Calculated properties

InAl2Sb3 in Pmn21 by DFT (PBEsol) => bulk modulus B 50 GPa
Mg2AsN3 in Cmc21 by PET-OMAD-S (machine-learned potential) => bulk modulus B 133 GPa
AlIn2PSb2 in Cm by PET-OMat-S (machine-learned potential) => bulk modulus B 48 GPa
Sc4Sb3S in Cmmm by MACE-MPA-0 (machine-learned potential) => bulk modulus B 64 GPa
Mg3Pd2 in P-3m1 by HSE06 hybrid DFT => bulk modulus B 71 GPa
CuSnAl in Ima2 by PET-OMat-S (machine-learned potential) => bulk modulus B 66 GPa
CaNiC in P42/mmc by HSE06 hybrid DFT => bulk modulus B 101 GPa
Mn2Fr2Br5Cl in Amm2 by DFT (PBEsol) (remark: not the ground state) => bulk modulus B 15 GPa
Ca6Se3TeS2 in C2/m by DFT (PBEsol) => bulk modulus B 52 GPa
LuLi3As2 in P-3m1 by DFT (PBEsol) => bulk modulus B 59 GPa
InGa3AsBi3 in Amm2 by DFT (PBEsol) => bulk modulus B 44 GPa
MoZrSi2 in P2_1/m by PET-OMat-S (machine-learned potential) (remark: doubtful: it relaxed to a cell whose proportions differ from the given one's by over 8%) => bulk modulus B 170 GPa